crystal	case	theory	remark	result
Mo(110) surface with a 1/2 ML (2×1) oxygen overlayer in threefold sites	O atom (bonded to H and C; donating an H bond to O) of intact adsorbed tBuCOOH, surface coverage 0.89 nm⁻²	r²SCAN+rVV10	-	internuclear distance of the oxygen-hydrogen bond 1.04 Å; internuclear distance of the oxygen-carbon bond 1.29 Å; r(H···O) as hydrogen-bond donor 1.45 Å; z coordinate relative to the highest non-hydrogen atom of the slab without adsorbate 2.3 Å
(0001) face of hexagonal-phase La2O3 after hydroxylation, with OH at an areal density of 10.0 nm⁻²	surface O atom (bonded to H and 3 La, and to Hf of the adsorbate; donating an H bond to N; 0.1 Å below the adsorbate-free surface's top heavy atom) beside the adsorbed product of the step O-H* + Hf(NMe2)4 → O-Hf(NMe2)3* + HNMe2, surface coverage 0.83 nm⁻²	r²SCAN+rVV10	one of several forms of this termination; the surface is metastable, as it has a lower form; the product may have lower forms	internuclear distance of the oxygen-hydrogen bond 0.97 Å; min. O-La bond distance 2.71 Å; longest O–La bond 2.97 Å; O–Hf bond length to the adsorbate 2.41 Å; r(H···N) as hydrogen-bond donor 2.32 Å
HfO2(-111) (monoclinic, hydroxylated, 2.3 terminal OH nm⁻² + 2.3 bridging OH nm⁻²)	O atom (in C4H10O3P; bonded to H and P; donating an H bond to O) of reacted BuPO3H2 (split into C4H10O3P (on Hf) and H (on O)), surface coverage 0.76 nm⁻²	r²SCAN+rVV10	other products may be lower	internuclear distance of the oxygen-hydrogen bond 1.00 Å; internuclear distance of the oxygen-phosphorus bond 1.57 Å; r(H···O) as hydrogen-bond donor 1.66 Å; z coordinate relative to the highest non-hydrogen atom of the slab without adsorbate 1.3 Å
a-SiO2 (4.1 OH/nm²)	surface O atom (bonded to H and Si, and to In of the adsorbate; donating an H bond to O; 0.3 Å below the adsorbate-free surface's top heavy atom) beside intact adsorbed InCl3, surface coverage 0.69 nm⁻²	r²SCAN+rVV10	one small patch, and a learned potential made the glass; the surface is metastable, as it has a lower form	internuclear distance of the oxygen-hydrogen bond 1.01 Å; internuclear distance of the oxygen-silicon bond 1.66 Å; O–In bond length to the adsorbate 2.19 Å; r(H···O) as hydrogen-bond donor 1.61 Å
a-InGaZnO4 (6.9 OH/nm²)	surface O atom (bonded to H, Zn and Ga; donating an H bond to O; 0.5 Å below the adsorbate-free surface's top heavy atom) beside reacted MeOH (split into CH3O (on Ga) and H (on O)), surface coverage 0.86 nm⁻²	r²SCAN+rVV10	one small patch, and a learned potential made the glass; the surface is metastable, as it has a lower form; other products may be lower	internuclear distance of the oxygen-hydrogen bond 0.99 Å; internuclear distance of the oxygen-zinc bond 1.91 Å; internuclear distance of the oxygen-gallium bond 1.94 Å; r(H···O) as hydrogen-bond donor 1.76 Å
bare Si0.5Ge0.5(100), with buckled dimers (p(2×2))	O atom (bonded to H and C) of intact adsorbed hexafluoroacetylacetone (enol), coverage 0.82 per nm²	r²SCAN+rVV10	one random arrangement of the alloy	internuclear distance of the oxygen-hydrogen bond 0.97 Å; internuclear distance of the oxygen-carbon bond 1.43 Å; z coordinate relative to the highest non-hydrogen atom of the slab without adsorbate 1.7 Å
hydroxylated monoclinic ZrO2 (-111) facet with 4.5 μ-OH groups per nm²	surface O atom (bonded to H and Zr; accepting an H bond from O; 0.4 Å above the adsorbate-free surface's top heavy atom) beside intact adsorbed SiMe3(NMe2), surface coverage 0.75 nm⁻²	r²SCAN+rVV10	a bond of the surface opens	internuclear distance of the oxygen-hydrogen bond 0.96 Å; internuclear distance of the oxygen-zirconium bond 2.04 Å; H···A distance as acceptor A in O–H···A 2.20 Å
hydroxylated anatase TiO2(001), with 4.7 terminal OH per nm²	surface O atom (bonded to H and 2 Ti, and to Mo of the adsorbate; 1.3 Å below the adsorbate-free surface's top heavy atom) beside the adsorbed product of the step O-H* + MoO2Cl2 → O-MoO2Cl* + HCl, coverage 0.78 per nm²	r²SCAN+rVV10	the real surface's full reconstruction is left out; the product may have lower forms	internuclear distance of the oxygen-hydrogen bond 0.97 Å; min. O-Ti bond distance 2.24 Å; longest O–Ti bond 2.26 Å; O–Mo bond length to the adsorbate 2.22 Å